First-principles data

Within DD-RSH-CAM, AcHgO6I (P312) (+1% biaxial strain in the (10-10) plane) is found to have a theoretical band-gap energy of 4.68 eV.
Within rVV10, cubic Sc2ZnAg (Fm-3m, cubic) is found to have a theoretical band-gap energy of 0.00 eV.
trigonal Nb2VC3 (P-3m1, trigonal) was studied in WC, where its theoretical band-gap energy equals 0.00 eV.
Within HSE03+SOC, NbRuNiAl (I-4m2) (at 2 GPa) is found to have a theoretical band-gap energy of 0.00 eV.
Within HSE06 hybrid DFT, NaBeSb (P-6m2) is found to have a theoretical band-gap energy of 0.45 eV.
tetragonal TiIr2Ga (I4/mmm, tetragonal) was studied in HSE06 hybrid DFT, where its theoretical band-gap energy equals 0.00 eV.
FePTe (P21/c) was studied in PBE0, where its theoretical band-gap energy equals 2.63 eV.
Within RS-DDH, orthorhombic ZnSiO3 (zinc metasilicate) (Ibam, orthorhombic) is found to have a theoretical band-gap energy of 7.42 eV.
Within HSE06 hybrid DFT, rhombohedral Ta2W3Mn (R-3m, rhombohedral) (at the lattice parameters of Ta2V3Mn) is found to have a theoretical band-gap energy of 0.00 eV.
monoclinic SnSi3Ge4 (Pm, monoclinic) was studied in HSEsol, where its theoretical band-gap energy equals 0.83 eV.
rhombohedral Mg2Pb3S5 (R-3m, rhombohedral) (under uniaxial strain of +1% in the [1-100] direction) was studied in SCAN+rVV10, where its theoretical band-gap energy equals 0.52 eV.
Within HSE06 hybrid DFT, trigonal PtZr2S3Se3 (P3m1, trigonal) is found to have a theoretical band-gap energy of 0.93 eV.